Computed values

Compound, Symmetry, Theory, Reflectance at 450 nm [%], Reflectance at 550 nm [%], Reflectance at 633 nm [%], Reflectance at 650 nm [%]
Ag1 Ge4 Ni3 Y2, P-4m2, DFT (r2SCAN), 44, 43, 50, 52
As1 Br4 Ra4, C2/m, r²SCAN+rVV10, 13, 12, 8, 8
Sc3Ir5Si2, P4/mbm, DFT (r2SCAN), 46, 48, 59, 60
Co1 Fe3 Zr2, P6_3/mmc, DFT (r2SCAN), 54, 60, 60, 61
Pt1 Si2 Zr2, C2/m, DFT (r2SCAN), 45, 50, 51, 51
Sr2LaRh9, R-3m, DFT (r2SCAN), 61, 67, 67, 66
Ag1 Cu1 Sc2, P4/mmm, DFT (r2SCAN), 34, 37, 50, 51
Pb1 Pt1 Rb1, C2/m, DFT (r2SCAN), 47, 42, 43, 44
Ag1 In6 La1, Cmmm, DFT (r2SCAN), 74, 76, 78, 78
Ho1 Zn3, Pnma, DFT (r2SCAN), 55, 54, 56, 57
Y6SiP2Te3, C2/m, r²SCAN+rVV10, 31, 30, 32, 32
La4Ni2C5, Pmm2, DFT (r2SCAN), 40, 41, 41, 42
Ca2 P3 Pt4, I-4m2, DFT (r2SCAN), 37, 44, 47, 48
Au1 Ca1 Mg1, I4/mmm, DFT (r2SCAN), 71, 78, 77, 76
LaCo3Ge2, P63/mmc, DFT (r2SCAN), 47, 48, 52, 53
Ag3 S4 Ti1, P-43m, r²SCAN+rVV10, 24, 15, 13, 13
Co4 Rh1 Ti1, F-43m, DFT (r2SCAN), 55, 55, 62, 62
Al5 Au1 Pt1 Sr1, Imm2, DFT (r2SCAN), 60, 55, 52, 51
Ag2 Al2 Ba1, P4/nmm, DFT (r2SCAN), 58, 64, 70, 71
Cu1 Pt2 Sr4, R-3m, DFT (r2SCAN), 45, 49, 40, 39
Ag3 Ni1 Y2, Pmm2, DFT (r2SCAN), 58, 59, 63, 64
La3Ni4Cu2, C2/m, DFT (r2SCAN), 54, 55, 55, 56
In2 La5 Ru3, I2_13, DFT (r2SCAN), 54, 55, 54, 53
Ca1 Ni1 Si1, C2/m, DFT (r2SCAN), 41, 48, 52, 53
Sc2Ru, I4/mmm, DFT (r2SCAN), 41, 42, 47, 49
Nb4 S8 Sc1, P6_3/mmc, DFT (r2SCAN), 36, 34, 38, 38
Mo1 Ru2 V5, I4/mmm, DFT (r2SCAN), 59, 60, 64, 64
FeRhIr, P3m1, DFT (r2SCAN), 69, 70, 72, 72
Ca3Zn2P4, C2/m, DFT (r2SCAN), 39, 34, 32, 31
Hf3PdAl3Si2, P-62m, DFT (r2SCAN), 49, 54, 52, 52
Co1 Ni5, Cmmm, DFT (r2SCAN), 68, 67, 67, 68
Ni1 S2 Se3 Y6, C2/m, DFT (r2SCAN), 23, 27, 31, 33